When Sc2BiO2 [I4/mmm] is calculated with GGA-PBEsol (remark: without LO-TO splitting), the highest Γ-point phonon frequency is 586 1/cm.

When Au3TaSe4 [P-43m, #215] is calculated with HSE (remark: without LO-TO splitting), the highest Γ-point phonon frequency is 245 1/cm.

We ran N12 on HfSn2O6 [P-31m] (+2.4% uniaxial strain along [0001], other dimensions held) (remark: without LO-TO splitting) and found that its highest Γ-point phonon frequency is 692 1/cm.

We ran r²SCAN on BaMg2Au2 [I4/mmm] (remark: without LO-TO splitting) and found that its highest Γ-point phonon frequency is 257 1/cm.

When Ag2GaAl2 [P-3m1, #164] is calculated with SevenNet-l3i5 (machine-learned potential) (remark: without LO-TO splitting), the highest Γ-point phonon frequency is 256 1/cm.

When Mg2CoAg [P4/mmm, #123] is calculated with r²SCAN (remark: doubtful: a missing or small moment may come from starting with too little spin, or none; without LO-TO splitting), the highest Γ-point phonon frequency is 329 1/cm.

When Pd10ZnHg [C2/m, #12] is calculated with r²SCAN (remark: without LO-TO splitting), the highest Γ-point phonon frequency is 214 1/cm.

We ran HISS on MgHf2Rh [P4mm, #99] (at 6 GPa) (remark: without LO-TO splitting) and found that its highest Γ-point phonon frequency is 314 1/cm.

We ran HSE on A15 Cr3Pt [Pm-3n, #223] (remark: without LO-TO splitting) and found that its highest Γ-point phonon frequency is 226 1/cm.

When RbNa2Sc3S6 [Cm, #8] (on the lattice of RbNa2Sc3Se6) is calculated with HSE12 (remark: doubtful: a control may not isolate what it is meant to, or may not be quite as described; without LO-TO splitting), the highest Γ-point phonon frequency is 322 1/cm.

We ran HISS on NaLi2Zr3Rh3Sn3 [Imm2, #44] (remark: without LO-TO splitting) and found that its highest Γ-point phonon frequency is 410 1/cm.

We ran GGA-PBEsol on TiTa2Ru5Al2 [P4/mmm, #123] (remark: without LO-TO splitting) and found that its highest Γ-point phonon frequency is 396 1/cm.

We ran HSE on tetragonal VIr (-0.5% biaxial strain in the (100) plane) (remark: without LO-TO splitting) and found that its highest Γ-point phonon frequency is 263 1/cm.

We ran PBEsol+D3 on CuIn2AsTe2 [I-4m2, #119] (remark: without LO-TO splitting) and found that its highest Γ-point phonon frequency is 221 1/cm.

When WTiGe2 [P-6m2, #187] is calculated with GGA-PBEsol (remark: without LO-TO splitting), the highest Γ-point phonon frequency is 318 1/cm.

When AuBe5-type ZrNi5 [F-43m, #216] is calculated with SevenNet-0 (machine-learned potential) (remark: without LO-TO splitting), the highest Γ-point phonon frequency is 394 1/cm.